## GaSnS3 in P21
r2SCAN+rVV10 results
reflectance at a wavelength of 450 nm: 29 %
reflectance at a wavelength of 550 nm: 30 %
reflectance at a wavelength of 633 nm: 25 %
reflectance at a wavelength of 650 nm: 24 %

## tetragonal Sr$_3$YSn$_{12}$ in P4/mmm
r²SCAN results
reflectance at a wavelength of 450 nm: 75 %
reflectance at a wavelength of 550 nm: 82 %
reflectance at a wavelength of 633 nm: 82 %
reflectance at a wavelength of 650 nm: 82 %

## MnIO2 in R-3m
r2SCAN+U results
reflectance at a wavelength of 450 nm: 20 %
reflectance at a wavelength of 550 nm: 48 %
reflectance at a wavelength of 633 nm: 54 %
reflectance at a wavelength of 650 nm: 55 %

## tetragonal ordered Sc$_3$Ga$_{0.5}$Al$_{0.5}$ in P4/mmm
r²SCAN results
reflectance at a wavelength of 450 nm: 40 %
reflectance at a wavelength of 550 nm: 56 %
reflectance at a wavelength of 633 nm: 59 %
reflectance at a wavelength of 650 nm: 58 %

## Sr4IrZn3 in Pmm2
r²SCAN results
reflectance at a wavelength of 450 nm: 48 %
reflectance at a wavelength of 550 nm: 53 %
reflectance at a wavelength of 633 nm: 54 %
reflectance at a wavelength of 650 nm: 55 %

## tetragonal Ca$_5$Pt$_2$Au in I4/mcm
r²SCAN results
reflectance at a wavelength of 450 nm: 48 %
reflectance at a wavelength of 550 nm: 59 %
reflectance at a wavelength of 633 nm: 61 %
reflectance at a wavelength of 650 nm: 61 %

## monoclinic Mg$_4$Ag$_3$Ga$_4$ in C2/m
r²SCAN results
reflectance at a wavelength of 450 nm: 75 %
reflectance at a wavelength of 550 nm: 75 %
reflectance at a wavelength of 633 nm: 75 %
reflectance at a wavelength of 650 nm: 75 %

## monoclinic LaMgZn$_{11}$ in C2/m
r²SCAN results
reflectance at a wavelength of 450 nm: 72 %
reflectance at a wavelength of 550 nm: 75 %
reflectance at a wavelength of 633 nm: 73 %
reflectance at a wavelength of 650 nm: 73 %